Calculated properties

gaseous Hf(OMe)3(OSiMe3), name: trimethoxo(trimethylsiloxo)hafnium by G0W0@ωB97X-D3(BJ)//ωB97X-D3(BJ) (remark: not checked against measurements) -> E<sub>B</sub> of occupied level 1 (numbered from the HOMO, degenerate levels grouped) 10.0 eV, E<sub>B</sub> of occupied level 2 (numbered from the HOMO, degenerate levels grouped) 10.1 eV, E<sub>B</sub> of occupied level 3 (numbered from the HOMO, degenerate levels grouped) 10.5 eV, E<sub>B</sub> of occupied level 4 (numbered from the HOMO, degenerate levels grouped) 10.7 eV, E<sub>B</sub> of occupied level 5 (numbered from the HOMO, degenerate levels grouped) 11.1 eV, E<sub>B</sub> of occupied level 6 (numbered from the HOMO, degenerate levels grouped) 12.1 eV
argutite (GeO<sub>2</sub>), Sb<sub>Ge</sub>–v<sub>Ge</sub> pair, energetically preferred configuration in each charge state by DD-r²SCAN (remark: not checked against measurements) -> ΔV<sub>rel</sub> (q = -3, E<sub>F</sub> = E<sub>V</sub>) 13.1 Å^3, relaxation volume in charge state -3 with the Fermi level at the conduction band minimum -12.0 Å^3, rate of change of the formation energy with equibiaxial tensile strain in (001), charge -3, Fermi level at the top of the valence band -390 meV/%, strain sensitivity of the charged-state formation energy at the VBM, q = -3, uniaxial tensile stress along [100], signed per unit tensile strain -102 meV/%
hydroxylated (-111) surface of monoclinic HfO<sub>2</sub> with 2.3 terminal OH/nm² and 2.3 bridging OH/nm², band of the Hf-O stretch of O bonded to Hf and Mo (mixed with the antisymmetric Hf-O stretch of O bonded to three Hf and Mo; Mo-O stretch of O bonded to three Hf and Mo; one mode per cell) at the reacting site after the step O-H* + MoO2Cl2 → O-MoO2Cl* + HCl, 1.3 nm² supercell by r²SCAN+rVV10 (remark: such values missed their lab check in r2SCAN+rVV10; the product may have lower forms) -> harmonic vibrational frequency 509 cm-1, harmonic wavenumber after deuteration (H → D) 511 cm-1
NH<sub>2</sub> adsorbate on the CoAl(110) slab with mixed Al–Co termination and a pre-existing adlayer of 6.6 Al(CH<sub>3</sub>) units per nm², 0.91 nm² surface supercell by rev-vdW-DF2 (remark: the layer rearranges into a higher form than its reference, and a lower one may exist) -> total net Bader charge summed over the adsorbate atoms -0.67 e, ΔΦ<sub>ads</sub> -0.16 eV, largest harmonic frequency of the adsorbed species 3431 cm-1
monoclinic Ga<sub>2</sub>O<sub>3</sub>, Se<sub>O</sub>, at the O site with 4 Ga neighbors (average distance 2.01 Å), spin moment 0 μB in the +6 charge state and 1 μB in the +5 charge state by HSE06 (remark: it has rearranged away from the named sites; one charge is never the lowest (negative U); an unsure charge correction; from an extrapolated curve; such values missed their lab check) -> Franck–Condon shift d<sub>FC</sub> in charge state +5, from the geometry of charge state +6 2.07 eV, S<sub>HR</sub> in charge state +5, from the geometry of charge state +6 59
β-Si<sub>3</sub>N<sub>4</sub>, B<sub>Si</sub>–C<sub>N</sub> pair, N site with 3 Si ligands, mean bond length 1.74 Å, net spin moment 1 μB when the charge is -1 and 0 μB when it is -2, metastable geometry at charge -1 by HSE06 + one-dimensional multiphonon theory (remark: the pair isn't bound at some charges; from an extrapolated curve; other routes probably dominate; such values missed their lab check badly, and real capture can be far faster) -> direct multiphonon hole capture cross-section at 300 K, charge state -2 1.2e-21 cm², direct multiphonon hole capture cross-section at 150 K, charge state -2 1.2e-21 cm², direct multiphonon hole capture cross-section at 450 K, charge state -2 2.8e-21 cm², direct multiphonon hole capture coefficient at 300 K for the defect in charge state -2 1.4e-14 cm³/s, activation energy of the hole capture cross section near 300 K for charge state -2 0.03 eV
gas-phase conversion of Co(CH<sub>2</sub>CHCH<sub>2</sub>)(CO)<sub>3</sub> to CoI(CO)<sub>3</sub> via protonolysis by HI with release of CH<sub>3</sub>CHCH<sub>2</sub> by transition-state theory with Eckart tunneling on ωB97M-V//ωB97X-D3(BJ) (remark: this method missed its lab check on rates; needs a change of spin, so may be far slower; a path in another spin may be far faster) -> log10 k (k in cm³ molecule⁻¹ s⁻¹, 100 °C, singlet path, high-pressure limit) -23.6, log10 k (k in cm³ molecule⁻¹ s⁻¹, 200 °C, singlet path, high-pressure limit) -21.4, log10 k (k in cm³ molecule⁻¹ s⁻¹, 300 °C, singlet path, high-pressure limit) -20.0, log10 k (k in cm³ molecule⁻¹ s⁻¹, 400 °C, singlet path, high-pressure limit) -18.9
polar orthorhombic (Pca21) HfO2 with Sc on 9.38% of the cation sites and V on 9.38% of the cation sites, stress-free, one quasi-random Hf26Sc3V3O64 cell, single domain, axis 1 the long one and 3 along the polarization as counted from fluorite by PBEsol (remark: not checked against measurements; functionals disagree widely) -> piezoelectric tensor element e33 -1.50 C m⁻²
α-quartz SiO<sub>2</sub> [P3<sub>2</sub>21], Hf<sub>Si</sub>–Hf<sub>Si</sub> pair, charge +1, spin 1/2, about C1 symmetry, nucleus: Si with 4 O at 1.60 to 1.61 Å, 3.29 Å from the atom with the most spin by DD-PBE0 on HSE06 geometries -> N↑ − N↓ in the atom's Voronoi cell 0.000 electrons
HfZrO<sub>4</sub> [Pc], N<sub>O</sub>, O site, 2 Hf + 2 Zr neighbours at a mean 2.19 Å, net moment 1 μB at charge +6 and 0 μB at charge +5 by DD-r²SCAN (remark: it has rearranged away from the named sites; one charge is never the lowest (negative U); an unsure charge correction; a lower structure may be missing; the host itself traps this carrier about as well) -> ε(+6/+5) − E<sub>v</sub> 0.47 eV, E<sub>c</sub> − ε(+6/+5) 5.86 eV
gas-phase oxidative addition Rh(EtCp)(CO) + CH4 → RhH(EtCp)(CH3)(CO) by transition-state theory with Eckart tunneling on PBE0-D3(BJ)//ωB97X-D3(BJ) (remark: the same calculation in ωB97M-V missed its lab check on rates; overstated, as the saddle lies below the reactants; may be far slower at low pressure) -> log10(k<sub>∞</sub>/cm³ molecule⁻¹ s⁻¹) at 100 °C -9.6, log10(k<sub>∞</sub>/cm³ molecule⁻¹ s⁻¹) at 200 °C -10.2, log10(k<sub>∞</sub>/cm³ molecule⁻¹ s⁻¹) at 300 °C -10.7, log10(k<sub>∞</sub>/cm³ molecule⁻¹ s⁻¹) at 400 °C -11.0
CH<sub>3</sub> adsorbed on the θ-phase CuAl<sub>2</sub> (101) surface, Al/Cu-terminated, 1.41 nm² surface supercell by optB88-vdW//rev-vdW-DF2 (remark: not checked against measurements) -> mean adsorption energy per adsorbate at 0.7 per nm² (negative values mean binding) -2.18 eV, mean adsorption energy per adsorbate at 2.8 per nm² (negative values mean binding) -2.17 eV, mean adsorption energy per adsorbate at 4.3 per nm² (negative values mean binding) -2.15 eV, mean adsorption energy per adsorbate at 5.7 per nm² (negative values mean binding) -2.09 eV, mean adsorption energy per adsorbate at 7.1 per nm² (negative values mean binding) -2.03 eV
Al<sub>8</sub>SbAs<sub>7</sub> [F-43m], Zn<sub>Al</sub>, ordered alloy, 16e site, 3 As + 1 Sb neighbours at a mean 2.49 Å by DD-RSH-CAM (remark: a further charge may be stable; this method missed its lab check) -> most positive stable charge state 0.00 e, minimum stable charge state -1 e
reaction MoO(PhEt)* → Mo(PhEt)* + O* on Mo(321) precovered with 13.2 O per nm², 1.67 nm² cell, PhEt: ethylbenzene by rev-vdW-DF2 (remark: this method missed its lab check on clean surfaces' barriers; the layer has a lower arrangement that the search missed; the barrier may be too high, as the path starts above the reactants' lowest state) -> transition-state energy relative to the adsorbed reactant 1.86 eV
O vacancy near the interface of amorphous HfO<sub>2</sub> on single-layer MoS<sub>2</sub>, 6.1 Å from interface 2 in a-HfO<sub>2</sub>, coordinated by 3 Hf by HSE06+D3(BJ) (remark: one site in one model) -> net spin magnetic moment in charge state +1 1 μ_B, shortest Hf-Hf distance across the vacancy in charge state +1 3.47 Å, maximum on-site spin moment from Hirshfeld partitioning, on Hf, charge state +1 0.56 μ_B
amorphous In-Ga-Zn oxide (In:Ga:Zn = 3:2:1), Ga atom (bonded to 5 O; 3.70 Å from the defect) at an O vacancy holding one H (charge +1; as H on metal; the missing O was bonded to 2 In, 1 Ga and 1 Zn; nearest metals Ga at 1.9 Å, Zn at 2.1 Å, In at 2.3 Å, In at 2.7 Å and In at 3.2 Å) by r2SCAN (remark: not checked against measurements; a learned potential made the glass; without the cell's charged background, about 0.2 eV higher per unit of positive charge; with the core hole its sign may differ) -> initial-state Ga 1s binding energy relative to the average for gallium in the defect-free film -0.01 eV, Ga 1s binding energy shift in the initial-state approximation, relative to the same atom without the defect 0.03 eV